Calculated properties

compound & space group & system & theory & DOS within ~0.2 eV of E$_F$ [states/eV per atom] & average Fermi velocity [10⁵ m/s] & max. atomic spin moment m$_s$ [μ_B] \\
\hline
Ru3Co & Imm2 & +3% uniaxial strain along [010], other dimensions held & LDA & 1.179 & 3.639 & 0.000 \\